Relaxed structures from a DFT study of Si on C's site near the interface of Al2O3 on 4H-SiC(0001)

They can include metastable forms and reference structures, such as a clean host or a free molecule. Learned potentials proposed many of the starting structures, and made any amorphous part.

A periodic cell (Al50C74H4O81Si76, charge +2), relaxed in r2SCAN:
285
Lattice="11.0974 0 0 -0.4268 11.0892 0 0.2194 0.2714 24.2736" pbc="T T T"
C 8.165 0.787 0.109
C 5.601 9.67 0.139
C 2.521 10.498 0.145
C 10.278 3.026 0.222
C 7.29 3.728 0.208
C 4.254 4.421 0.18
C 6.509 6.651 0.178
C 0.323 8.202 0.187
C 8.635 8.909 0.247
C 0.033 0.074 0.279
C 5.159 1.51 0.297
C 2.188 2.327 0.345
C 1.194 5.122 0.375
C 9.439 5.948 0.423
Si 6.504 0.278 0.8
Si 8.579 2.487 0.795
Si 4.889 6.069 0.822
Si 6.877 8.408 0.778
Si 0.435 1.815 0.885
Si 5.614 3.238 0.858
Si 7.733 5.415 0.9
Si 1.46 6.908 0.851
Si 3.997 9.395 0.94
Si 0.842 9.87 0.851
Si 8.976 10.667 0.856
Si 3.48 1.078 0.963
Si 2.611 4.029 1.02
Si 9.833 7.678 0.992
Si 10.632 4.66 1.063
C 6.455 0.291 2.719
C 8.578 2.508 2.726
C 4.727 6.218 2.703
C 1.727 6.949 2.742
C 6.888 8.432 2.698
C 0.903 9.911 2.742
C 9.008 10.658 2.749
C 3.456 1.041 2.804
C 0.476 1.79 2.773
C 5.583 3.257 2.751
C 2.598 4.008 2.848
C 7.711 5.461 2.782
C 9.855 7.692 2.837
C 3.876 9.208 2.773
C 10.69 4.719 2.886
Si 1.739 0.543 3.412
Si 9.853 1.291 3.4
Si 6.883 2.015 3.382
Si 3.896 2.774 3.442
Si 8.975 4.217 3.448
Si 6.017 4.972 3.412
Si 3.025 5.743 3.411
Si 8.138 7.194 3.416
Si 5.184 7.947 3.365
Si 2.164 8.682 3.391
Si 10.284 9.429 3.412
Si 7.306 10.154 3.382
Si 4.339 10.922 3.431
Si 0.888 3.493 3.471
Si 0.027 6.457 3.465
C 1.75 0.544 5.297
C 9.859 1.293 5.294
C 6.87 2.021 5.28
C 3.89 2.766 5.315
C 0.9 3.5 5.336
C 8.991 4.236 5.324
C 6.008 4.987 5.293
C 3.033 5.736 5.297
C 0.046 6.462 5.331
C 8.144 7.203 5.3
C 5.166 7.942 5.265
C 2.179 8.676 5.284
C 10.291 9.431 5.296
C 7.3 10.154 5.277
C 4.318 10.902 5.303
Si 6.453 0.296 5.93
Si 3.456 1.039 5.937
Si 0.47 1.772 5.944
Si 8.571 2.512 5.942
Si 5.601 3.258 5.934
Si 2.609 4.004 5.944
Si 7.719 5.48 5.94
Si 4.739 6.225 5.933
Si 1.754 6.958 5.947
Si 9.856 7.705 5.935
Si 6.868 8.436 5.931
Si 3.886 9.17 5.927
Si 0.901 9.908 5.933
Si 9.005 10.657 5.926
Si 10.708 4.732 5.955
C 6.444 0.292 7.81
C 3.462 1.041 7.812
C 0.479 1.772 7.821
C 8.569 2.514 7.823
C 5.608 3.266 7.813
C 2.615 4.001 7.822
C 10.714 4.733 7.829
C 7.731 5.486 7.813
C 4.745 6.224 7.816
C 1.758 6.949 7.826
C 9.862 7.706 7.806
C 6.867 8.435 7.814
C 3.886 9.173 7.818
C 0.908 9.902 7.813
C 9.004 10.657 7.807
Si 5.174 1.537 8.44
Si 10.283 2.999 8.449
Si 4.325 4.496 8.45
Si 10.722 11.13 8.443
Si 8.139 0.785 8.457
Si 2.19 2.274 8.455
Si 7.312 3.776 8.467
Si 1.328 5.224 8.465
Si 9.437 5.986 8.455
Si 6.456 6.709 8.47
Si 3.462 7.451 8.466
Si 0.473 8.178 8.458
Si 8.575 8.932 8.452
Si 5.591 9.659 8.476
Si 2.608 10.411 8.463
C 5.178 1.55 10.31
C 10.273 2.986 10.327
C 4.33 4.489 10.34
C 9.458 6.003 10.322
C 8.574 8.939 10.328
C 10.73 11.117 10.323
C 8.119 0.78 10.353
C 2.2 2.28 10.359
C 7.325 3.799 10.375
C 1.331 5.206 10.364
C 6.466 6.705 10.355
C 3.457 7.446 10.364
C 0.486 8.166 10.351
C 5.581 9.652 10.384
C 2.611 10.425 10.368
Si 0.478 1.761 10.914
Si 8.556 2.505 10.912
Si 5.627 3.269 10.929
Si 9.003 10.658 10.925
Si 6.403 0.29 11.003
Si 3.488 1.068 10.974
Si 2.626 4.002 10.952
Si 10.694 4.728 10.95
Si 7.789 5.542 11.047
Si 4.764 6.219 10.961
Si 1.753 6.919 10.973
Si 9.863 7.722 10.97
Si 6.877 8.423 11.017
Si 3.872 9.167 10.984
Si 0.908 9.885 10.964
H 0.516 1.708 12.388
O 10.595 4.678 12.534
H 4.728 6.191 12.452
O 6.172 0.328 12.634
O 8.437 2.461 12.571
O 5.624 3.202 12.599
O 2.777 4.014 12.629
O 1.845 6.872 12.637
O 9.768 7.9 12.623
O 6.925 8.294 12.616
O 3.725 9.268 12.647
O 0.895 9.694 12.613
O 9.108 10.745 12.56
O 3.627 1.163 12.653
O 8.013 5.706 12.678
Al 4.236 10.861 13.514
Al 4.039 2.927 13.56
Al 8.136 7.434 13.568
Al 9.365 4.118 13.662
Al 2.053 8.492 13.674
Al 10.197 9.45 13.689
Al 9.588 1.052 13.775
Al 6.917 2.381 13.767
Al 2.56 5.437 13.917
O 10.345 2.632 14.132
O 10.489 11.123 14.466
O 7.976 1.042 14.61
O 5.149 1.966 14.642
O 7.752 3.782 14.606
O 8.744 8.911 14.623
O 3.953 4.426 14.703
O 2.871 7.1 14.738
O 2.753 10.165 14.687
O 0.527 8.797 14.792
O 2.041 1.656 14.938
Al 1.104 11.032 14.923
O 1.283 4.556 14.951
O 9.77 5.253 15.047
Al 0.724 2.8 15.057
O 5.122 10.569 15.241
O 7.638 6.844 15.252
Al 7.95 5.157 15.729
Al 6.726 11.219 15.811
Al 0.153 5.509 15.948
Al 4.765 1.313 16.241
Al 8.19 8.405 16.221
Al 3.834 9.616 16.151
Al 4.458 4.388 16.383
Al 2.871 7.158 16.496
O 10.948 2.369 16.623
Al 0.415 8.636 16.599
O 0.991 6.899 16.65
O 0.635 10.635 16.688
O 6.234 4.397 16.751
O 4.571 7.987 16.757
O 6.411 1.395 16.913
O 7.44 10.044 16.896
O 2.358 8.871 16.993
O 4.031 2.759 17.052
O 9.754 8.482 17.174
O 8.885 5.075 17.325
O 3.262 5.522 17.26
O 3.555 11.069 17.262
Al 0.241 0.93 17.538
O 0.34 4.68 17.58
Al 6.861 2.966 17.674
Al 10.024 3.563 17.716
O 7.34 7.49 17.722
O 8.535 2.6 18.041
Al 5.65 7.789 18.146
Al 1.899 10.416 18.06
Al 1.871 5.099 18.346
Al 8.697 6.513 18.349
O 1.819 1.146 18.391
Al 3.271 2.156 18.509
O 9.708 11.199 18.581
O 0.634 9.075 18.703
Al 7.152 10.304 18.676
O 5.547 9.517 18.78
Al 9.911 9.124 18.978
O 10.599 2.634 19.229
O 2.378 3.56 19.188
O 4.648 1.376 19.393
Al 9.144 1.463 19.38
O 6.236 3.487 19.351
O 5.39 6.431 19.421
O 9.878 7.269 19.439
Al 4.363 10.683 19.416
O 7.386 0.8 19.541
O 8.214 9.315 19.636
O 1.575 6.244 19.699
O 2.655 10.354 19.698
O 8.17 5.55 19.761
Al 1.575 8.04 19.807
Al 6.515 5.133 19.908
Al 1.007 2.797 20.059
O 3.358 8.093 20.102
Al 5.924 2.1 20.446
Al 9.425 6.27 20.918
Al 4.392 6.955 20.854
O 1.486 1.371 21.048
O 10.251 9.687 21.018
O 9.583 1.152 21.206
O 0.68 4.082 21.218
O 4.613 10.455 21.214
Al 8.498 9.187 21.427
Al 2.998 9.545 21.371
Al 11.122 0.294 21.495
Al 1.451 5.714 21.465
O 1.411 8.756 21.466
O 4.41 2.632 21.584
O 3.399 5.593 21.638
O 8.3 7.39 21.726
O 5.737 7.843 21.704
O 7.17 2.319 21.806
O 6.443 5.124 21.759
O 10.985 6.756 21.765
O 9.226 4.641 22.011
O 7.223 10.319 21.983
Al 2.98 1.505 22.072
Al 8.207 0.902 22.359
Al 5.616 9.58 22.393
Al 7.638 3.933 22.507
Al 6.862 6.776 22.498
Al -0.039 8.491 22.481
Al 3.95 4.121 22.583
Al 10.796 4.108 22.718
O 3.707 8.517 22.684
O 2.769 11.025 22.961
O 0.4 0.359 23.145
O 9.334 9.161 23.127
O 2.608 2.851 23.174
O 1.184 5.174 23.241
H 5.362 1.786 23.477
H 9.714 6.254 23.609
Si 3.547 7.817 24.124

A periodic cell (Al50C74H4O81Si76, charge +2), relaxed in r2SCAN:
285
Lattice="11.0974 0 0 -0.4268 11.0892 0 0.2194 0.2714 24.2736" pbc="T T T"
C 8.204 0.779 0.12
C 10.337 3.054 0.203
C 7.329 3.698 0.227
C 4.321 4.276 0.173
C 0.405 8.217 0.194
C 8.663 8.875 0.24
C 5.653 9.639 0.196
C 2.554 10.499 0.227
C 0.052 0.043 0.262
C 5.2 1.439 0.311
C 2.208 2.314 0.347
C 1.331 5.208 0.332
C 6.553 6.588 0.263
C 9.491 5.94 0.432
Si 6.538 0.256 0.833
Si 0.462 1.799 0.849
Si 8.626 2.486 0.801
Si 4.881 5.917 0.825
Si 6.909 8.355 0.821
Si 3.931 9.324 0.836
Si 9.004 10.648 0.85
Si 5.647 3.161 0.862
Si 7.78 5.379 0.934
Si 1.415 6.935 0.943
Si 0.87 9.893 0.894
Si 3.49 1.064 0.958
Si 2.66 3.996 0.994
Si 9.871 7.669 1.004
Si 10.702 4.682 1.061
C 6.487 0.257 2.732
C 0.496 1.757 2.749
C 8.615 2.481 2.727
C 4.75 6.155 2.706
C 6.911 8.395 2.717
C 3.888 9.149 2.714
C 9.027 10.622 2.745
C 3.479 1.015 2.801
C 5.62 3.213 2.757
C 2.625 3.977 2.83
C 7.753 5.422 2.804
C 1.766 6.936 2.75
C 9.881 7.67 2.845
C 0.919 9.892 2.768
C 10.733 4.699 2.879
Si 5.191 7.901 3.341
Si 1.763 0.525 3.415
Si 9.879 1.258 3.395
Si 6.912 1.984 3.388
Si 3.926 2.74 3.437
Si 6.044 4.932 3.415
Si 3.058 5.698 3.413
Si 8.161 7.159 3.428
Si 2.192 8.672 3.401
Si 10.302 9.409 3.426
Si 7.327 10.121 3.39
Si 4.353 10.871 3.398
Si 0.92 3.458 3.459
Si 9.009 4.184 3.453
Si 0.038 6.432 3.479
C 5.18 7.91 5.248
C 1.768 0.521 5.296
C 9.881 1.263 5.289
C 6.895 1.992 5.282
C 3.912 2.739 5.31
C 0.922 3.469 5.326
C 9.021 4.207 5.325
C 6.032 4.956 5.294
C 3.05 5.705 5.294
C 0.069 6.436 5.335
C 8.166 7.173 5.304
C 2.198 8.652 5.284
C 10.308 9.404 5.302
C 7.32 10.123 5.279
C 4.334 10.865 5.28
Si 6.468 0.266 5.919
Si 3.478 1.01 5.927
Si 0.489 1.746 5.944
Si 8.594 2.483 5.941
Si 5.623 3.23 5.932
Si 2.63 3.972 5.941
Si 7.741 5.449 5.94
Si 4.76 6.195 5.926
Si 1.778 6.932 5.948
Si 9.873 7.68 5.94
Si 6.883 8.406 5.924
Si 3.908 9.142 5.921
Si 0.919 9.885 5.934
Si 9.021 10.63 5.928
Si 10.732 4.7 5.957
C 6.455 0.268 7.798
C 3.477 1.017 7.804
C 0.493 1.75 7.819
C 8.586 2.491 7.82
C 5.623 3.242 7.809
C 2.629 3.977 7.818
C 10.732 4.71 7.828
C 7.748 5.46 7.811
C 4.759 6.199 7.809
C 1.773 6.926 7.823
C 9.877 7.681 7.806
C 6.879 8.408 7.805
C 3.9 9.148 7.81
C 0.922 9.878 7.811
C 9.017 10.633 7.804
Si 8.15 0.763 8.447
Si 5.188 1.513 8.433
Si 10.296 2.976 8.449
Si 4.339 4.471 8.445
Si 8.586 8.907 8.445
Si 10.734 11.107 8.441
Si 2.205 2.25 8.451
Si 7.325 3.751 8.464
Si 1.344 5.2 8.463
Si 9.452 5.962 8.453
Si 6.47 6.682 8.463
Si 3.478 7.426 8.46
Si 0.487 8.154 8.457
Si 5.605 9.636 8.464
Si 2.623 10.388 8.456
C 8.125 0.762 10.337
C 5.185 1.531 10.301
C 10.281 2.969 10.327
C 4.337 4.469 10.335
C 9.468 5.983 10.319
C 6.476 6.68 10.348
C 0.493 8.145 10.349
C 8.58 8.919 10.319
C 10.735 11.098 10.32
C 2.208 2.261 10.358
C 7.331 3.778 10.373
C 1.341 5.188 10.361
C 3.466 7.423 10.355
C 5.59 9.632 10.366
C 2.619 10.405 10.359
Si 0.485 1.742 10.911
Si 8.56 2.485 10.904
Si 5.63 3.249 10.926
Si 10.705 4.713 10.949
Si 9.003 10.639 10.913
Si 6.41 0.271 10.986
Si 3.497 1.049 10.967
Si 2.633 3.986 10.952
Si 7.799 5.52 11.041
Si 4.773 6.198 10.955
Si 1.761 6.901 10.971
Si 9.866 7.706 10.969
Si 6.88 8.403 11.001
Si 3.882 9.144 10.967
Si 0.914 9.866 10.956
H 0.517 1.694 12.386
H 4.737 6.171 12.446
O 10.611 4.679 12.533
O 9.076 10.736 12.546
O 6.176 0.312 12.613
O 3.636 1.144 12.646
O 8.432 2.437 12.563
O 5.614 3.194 12.597
O 2.776 4.012 12.632
O 1.842 6.858 12.637
O 9.753 7.894 12.62
O 6.912 8.268 12.599
O 3.742 9.239 12.622
O 0.887 9.678 12.602
O 8.033 5.678 12.676
Al 4.244 10.816 13.471
Al 4.015 2.92 13.569
Al 8.126 7.435 13.56
Al 9.564 1.077 13.739
Al 9.356 4.158 13.654
Al 2.002 8.493 13.68
Al 10.168 9.454 13.689
Al 6.911 2.398 13.764
Al 2.549 5.451 13.919
O 10.322 2.656 14.127
O 10.49 11.151 14.398
O 7.961 1.055 14.603
O 7.744 3.795 14.602
O 8.697 8.929 14.611
O 2.703 10.16 14.612
O 5.152 1.993 14.651
O 3.931 4.431 14.725
O 2.864 7.117 14.739
O 0.46 8.758 14.783
O 2.042 1.732 14.88
Al 1.101 11.108 14.854
Al 0.702 2.849 15.041
O 1.265 4.595 14.964
O 9.759 5.279 15.052
O 5.135 10.491 15.141
O 7.604 6.848 15.239
Al 7.935 5.169 15.725
Al 6.676 11.205 15.758
Al 0.137 5.538 15.972
Al 3.811 9.645 16.069
Al 4.736 1.409 16.247
Al 8.126 8.404 16.201
Al 4.437 4.436 16.408
Al 2.838 7.196 16.492
O 10.941 2.439 16.625
Al 0.356 8.647 16.6
O 0.582 10.721 16.602
O 0.979 6.922 16.666
O 6.224 4.425 16.757
O 4.528 8.032 16.817
O 6.395 1.395 16.907
O 2.314 8.919 16.901
O 7.358 10.042 16.881
O 3.471 11.153 17.049
O 4.052 2.816 17.134
O 9.673 8.463 17.15
O 8.872 5.099 17.32
O 3.257 5.575 17.292
Al 0.216 0.986 17.529
O 0.328 4.744 17.64
Al 6.84 2.983 17.665
Al 10.019 3.613 17.737
O 7.27 7.469 17.723
Al 1.902 10.513 17.847
O 8.515 2.653 18.072
Al 5.619 7.828 18.192
Al 8.637 6.516 18.35
O 1.818 1.171 18.361
Al 1.857 5.207 18.404
O 9.652 11.264 18.543
Al 3.263 2.17 18.566
O 0.53 9.108 18.575
Al 7.091 10.382 18.641
Al 9.848 9.129 18.942
O 5.524 9.535 18.862
O 10.602 2.673 19.24
O 2.367 3.607 19.219
Al 9.144 1.515 19.387
O 6.157 3.487 19.352
O 2.607 10.131 19.409
O 4.592 1.222 19.465
O 9.762 7.312 19.458
O 7.35 0.863 19.566
O 5.388 6.517 19.577
O 8.139 9.37 19.584
Al 4.269 10.51 19.609
O 1.668 6.468 19.712
Al 1.731 8.431 19.718
O 8.131 5.523 19.765
Al 6.477 5.128 19.945
Al 0.988 2.885 20.104
Al 5.954 2.046 20.409
O 3.424 8.191 20.369
Al 9.335 6.342 20.933
Al 4.247 6.826 20.938
O 10.137 9.729 20.955
O 1.483 1.404 21.051
O 9.621 1.212 21.206
O 0.633 4.222 21.195
O 1.277 9.105 21.369
Al 8.458 9.215 21.363
O 4.501 10.285 21.406
Al 11.141 0.285 21.451
Al 1.434 5.867 21.455
O 4.448 2.516 21.603
O 3.397 5.395 21.575
O 8.024 7.454 21.62
O 7.203 2.356 21.799
O 6.4 5.139 21.8
O 10.922 6.87 21.772
Al 2.93 9.349 21.821
O 7.25 10.41 21.949
O 9.192 4.745 22.047
Al 2.987 1.437 22.077
O 5.309 7.803 22.333
Al 8.278 0.988 22.379
Al 7.632 3.96 22.532
Al -0.065 8.594 22.464
Al 5.747 9.755 22.525
Al 3.97 4.008 22.582
Al 6.783 6.747 22.612
Al 10.79 4.22 22.719
O 2.856 7.749 22.746
O 2.73 10.925 22.976
O 9.29 9.045 23.097
O -0.074 11.215 23.114
O 2.606 2.802 23.151
O 1.2 5.269 23.232
H 5.412 1.734 23.49
H 9.742 6.273 23.619
Si 4.045 7.706 23.83

A periodic cell (Al50C74H4O81Si76, charge +2), relaxed in r2SCAN:
285
Lattice="11.0974 0 0 -0.4268 11.0892 0 0.2194 0.2714 24.2736" pbc="T T T"
C 8.151 0.759 0.116
C 5.537 9.553 0.122
C 2.512 10.524 0.148
C 10.309 3.055 0.228
C 7.315 3.696 0.213
C 4.315 4.31 0.164
C 6.558 6.593 0.184
C 0.355 8.224 0.186
C 8.634 8.894 0.242
C 0.013 0.084 0.287
C 5.161 1.449 0.294
C 2.184 2.342 0.344
C 1.324 5.216 0.346
C 9.478 5.947 0.418
Si 4.892 5.983 0.748
Si 6.474 0.234 0.803
Si 8.591 2.478 0.801
Si 5.629 3.178 0.845
Si 6.865 8.347 0.777
Si 3.455 1.086 0.944
Si 0.441 1.822 0.881
Si 7.761 5.386 0.897
Si 1.444 6.998 0.949
Si 3.858 9.412 0.904
Si 0.827 9.913 0.858
Si 8.968 10.659 0.856
Si 2.661 4.021 1.001
Si 9.837 7.677 0.994
Si 10.676 4.697 1.061
C 6.452 0.257 2.713
C 8.591 2.488 2.726
C 5.601 3.224 2.745
C 4.737 6.184 2.673
C 6.888 8.408 2.691
C 3.858 9.187 2.744
C 0.9 9.91 2.75
C 9.006 10.642 2.749
C 3.454 1.029 2.793
C 0.48 1.783 2.771
C 2.614 3.997 2.836
C 7.733 5.437 2.78
C 1.732 6.953 2.777
C 9.864 7.684 2.837
C 10.717 4.718 2.88
Si 5.175 7.918 3.331
Si 1.742 0.54 3.415
Si 9.861 1.274 3.401
Si 6.889 1.992 3.376
Si 3.909 2.758 3.432
Si 8.987 4.198 3.441
Si 6.023 4.952 3.392
Si 3.047 5.724 3.404
Si 8.139 7.173 3.41
Si 2.159 8.689 3.414
Si 10.282 9.424 3.417
Si 7.305 10.13 3.379
Si 4.33 10.902 3.416
Si 0.907 3.482 3.467
Si 0.023 6.45 3.485
C 5.165 7.928 5.243
C 1.755 0.535 5.298
C 9.867 1.278 5.293
C 6.879 2.002 5.275
C 3.897 2.752 5.308
C 0.909 3.489 5.332
C 9.005 4.22 5.318
C 6.016 4.971 5.281
C 3.04 5.724 5.291
C 0.05 6.45 5.342
C 8.15 7.189 5.294
C 2.18 8.67 5.294
C 10.294 9.419 5.298
C 7.303 10.137 5.273
C 4.319 10.885 5.292
Si 6.456 0.28 5.923
Si 3.462 1.028 5.933
Si 0.476 1.762 5.945
Si 8.578 2.496 5.938
Si 5.609 3.244 5.926
Si 2.618 3.991 5.94
Si 7.724 5.465 5.931
Si 4.747 6.211 5.922
Si 1.762 6.946 5.949
Si 9.857 7.695 5.938
Si 6.869 8.421 5.92
Si 3.893 9.158 5.923
Si 0.903 9.901 5.939
Si 9.007 10.644 5.926
Si 10.716 4.717 5.958
C 6.447 0.28 7.804
C 3.468 1.03 7.809
C 0.484 1.762 7.821
C 8.575 2.503 7.82
C 5.615 3.254 7.806
C 2.621 3.99 7.818
C 10.72 4.721 7.831
C 7.738 5.473 7.805
C 4.752 6.213 7.808
C 1.764 6.938 7.826
C 9.866 7.695 7.807
C 6.87 8.422 7.806
C 3.891 9.161 7.813
C 0.912 9.892 7.816
C 9.008 10.646 7.806
Si 5.18 1.526 8.437
Si 10.287 2.987 8.45
Si 4.332 4.484 8.444
Si 8.577 8.922 8.449
Si 10.725 11.12 8.444
Si 8.142 0.775 8.454
Si 2.196 2.263 8.454
Si 7.317 3.765 8.463
Si 1.335 5.212 8.465
Si 9.442 5.975 8.453
Si 6.462 6.697 8.463
Si 3.47 7.439 8.463
Si 0.478 8.167 8.459
Si 5.596 9.648 8.471
Si 2.614 10.401 8.462
C 5.182 1.541 10.308
C 10.277 2.977 10.328
C 4.335 4.48 10.335
C 9.463 5.994 10.319
C 6.472 6.694 10.348
C 8.578 8.931 10.326
C 10.733 11.109 10.323
C 8.121 0.771 10.351
C 2.204 2.271 10.359
C 7.329 3.79 10.371
C 1.337 5.197 10.363
C 3.462 7.436 10.361
C 0.49 8.156 10.351
C 5.585 9.641 10.378
C 2.616 10.416 10.366
Si 0.483 1.753 10.915
Si 8.558 2.497 10.912
Si 5.631 3.26 10.926
Si 10.699 4.721 10.949
Si 9.005 10.65 10.924
Si 6.405 0.279 11.002
Si 3.493 1.06 10.974
Si 2.631 3.994 10.952
Si 7.795 5.533 11.045
Si 4.77 6.209 10.956
Si 1.758 6.91 10.974
Si 9.866 7.715 10.971
Si 6.88 8.413 11.011
Si 3.877 9.156 10.982
Si 0.912 9.877 10.963
H 0.521 1.7 12.389
H 4.737 6.181 12.447
O 10.603 4.681 12.532
O 6.168 0.308 12.63
O 8.436 2.454 12.57
O 5.627 3.199 12.597
O 2.782 4.013 12.629
O 1.851 6.866 12.638
O 9.767 7.899 12.623
O 6.924 8.283 12.61
O 3.726 9.258 12.645
O 0.897 9.688 12.611
O 9.105 10.744 12.559
O 3.632 1.158 12.654
O 8.022 5.698 12.676
Al 4.234 10.848 13.51
Al 4.04 2.93 13.563
Al 8.137 7.437 13.57
Al 9.368 4.135 13.662
Al 2.048 8.495 13.68
Al 10.194 9.454 13.692
Al 9.585 1.062 13.769
Al 6.92 2.396 13.774
Al 2.561 5.445 13.919
O 10.343 2.643 14.128
O 10.491 11.132 14.457
O 7.974 1.052 14.608
O 5.156 1.985 14.65
O 7.756 3.793 14.606
O 8.736 8.917 14.621
O 3.952 4.433 14.704
O 2.869 7.109 14.745
O 2.747 10.165 14.68
O 0.518 8.8 14.793
O 2.042 1.673 14.933
O 1.282 4.569 14.95
Al 1.106 11.048 14.922
O 9.771 5.268 15.047
Al 0.721 2.814 15.055
O 5.116 10.577 15.239
O 7.631 6.851 15.252
Al 7.947 5.168 15.731
Al 6.717 11.232 15.807
Al 0.155 5.525 15.95
Al 4.761 1.329 16.246
Al 8.173 8.414 16.222
Al 3.827 9.631 16.157
Al 4.457 4.4 16.385
Al 2.869 7.174 16.505
O 10.943 2.384 16.621
Al 0.409 8.653 16.602
O 6.236 4.413 16.748
O 0.988 6.916 16.657
O 0.632 10.654 16.684
O 4.564 8.004 16.783
O 6.41 1.407 16.918
O 7.429 10.058 16.893
O 2.351 8.889 16.996
O 4.037 2.774 17.069
O 9.739 8.501 17.17
O 3.531 11.093 17.244
O 8.886 5.093 17.325
O 3.264 5.533 17.263
Al 0.24 0.946 17.533
O 0.347 4.691 17.577
Al 6.855 2.986 17.678
Al 10.024 3.583 17.714
O 7.315 7.498 17.729
O 8.53 2.623 18.046
Al 1.897 10.437 18.065
Al 5.626 7.803 18.191
Al 1.877 5.101 18.349
O 1.814 1.161 18.394
Al 8.674 6.524 18.352
Al 3.279 2.154 18.522
O 9.698 11.226 18.576
O 0.62 9.095 18.687
Al 7.142 10.336 18.666
O 5.544 9.544 18.797
Al 9.897 9.143 18.965
O 10.598 2.666 19.23
O 2.381 3.564 19.199
O 4.666 1.357 19.401
Al 9.148 1.493 19.382
O 6.219 3.515 19.354
O 9.864 7.284 19.434
O 5.375 6.49 19.508
Al 4.351 10.664 19.472
O 7.387 0.827 19.554
O 8.197 9.333 19.622
O 1.563 6.25 19.696
O 2.64 10.385 19.725
O 8.152 5.556 19.761
Al 1.558 8.05 19.783
Al 6.487 5.165 19.93
Al 1.003 2.812 20.068
O 3.335 8.112 20.062
Al 5.943 2.111 20.435
Al 9.418 6.278 20.909
O 1.473 1.379 21.047
Al 4.324 7.023 20.966
O 10.223 9.714 21.003
O 9.6 1.197 21.205
O 0.685 4.09 21.242
O 4.599 10.373 21.264
O 1.348 8.797 21.419
Al 8.511 9.194 21.405
Al 2.956 9.527 21.415
Al 11.121 0.306 21.491
Al 1.467 5.714 21.453
O 4.419 2.593 21.582
O 3.391 5.539 21.628
O 8.284 7.405 21.699
O 7.182 2.339 21.806
O 6.445 5.138 21.777
O 10.979 6.753 21.764
O 5.726 7.895 21.796
O 9.224 4.661 22.016
O 7.277 10.365 21.98
Al 2.971 1.484 22.064
Al 8.241 0.949 22.364
Al 5.725 9.625 22.381
Al 7.638 3.95 22.514
Al 6.871 6.783 22.509
Al -0.048 8.488 22.474
Al 3.962 4.081 22.573
O 3.465 8.137 22.571
Al 10.795 4.145 22.727
O 2.75 10.979 22.912
O 0.371 0.332 23.145
O 9.336 9.127 23.125
O 2.599 2.837 23.157
O 1.211 5.233 23.257
H 5.368 1.744 23.474
H 9.729 6.261 23.604
Si 3.655 7.706 24.101
